First-principles data

r2SCAN gives the 119Sn nuclear gamma resonance (NGR) spectrum of MnPtSnO₆ (space group P4₂nm) an isomer shift against CaSnO3 or SnO2 (Sn) of 0.15 mm/s, a quadrupole splitting (Sn) of 0.57 mm/s, a field gradient Vzz (Sn) of -6.16 ×10²¹ V/m² and a field gradient's asymmetry (Sn) of 0.86.
r2SCAN gives YMgAgGa (space group F4̄3m) a mean Bader charge (Y) of 1.54 e, a mean Bader charge (Mg) of 1.52 e, a mean Bader charge (Ag) of -1.46 e and a mean Bader charge (Ga) of -1.60 e.